Computed values

ZrAu4Al2 in Pnma; r²SCAN; energy of formation: -0.48 eV/atom
V$_{10}$Ge$_{6}$C in P$\bar{3}$1m, no. 162; r²SCAN; plasma frequency: 2.53 eV; rms Fermi velocity: 2.13 ×10⁵ m/s; resistivity times mean free path: 17.7 ×10⁻¹⁶ Ω m²; lowest plasma frequency: 2.46 eV; highest plasma frequency: 2.65 eV; resistivity times mean free path along best axis: 16.6 ×10⁻¹⁶ Ω m²
ScHf$_{3}$Al$_{8}$ in R3m, no. 160; r²SCAN; states at the Fermi level per eV per atom of its element (Sc 3d): 0.79; states at the Fermi level per eV per atom of its element (Hf 5d): 0.91; states at the Fermi level per eV per atom of its element (Al 3p): 0.046
GdDyCu$_{2}$O$_{4}$ in P$\bar{3}$m1, no. 164; r²SCAN; volume: 15.6 Å³/atom
Ca$_{2}$Zn$_{5}$Ge$_{3}$ in P$\bar{4}$m2, no. 115; r²SCAN; interband ε2 (3 eV): 15; interband ε2 (5 eV): 6.9
NaScCrCl6 in C2/c; r²SCAN+U+rVV10; energy of formation: -1.99 eV/atom
K$_{3}$Fe$_{2}$Cl$_{9}$ in P$\bar{3}$m1, no. 164; r²SCAN+U+rVV10; net moment: 0.00 μB/atom
Pd$_{5}$AuZn$_{4}$ in P4/mmm, no. 123; r²SCAN; resistivity times mean free path along worst axis: 13.1 ×10⁻¹⁶ Ω m²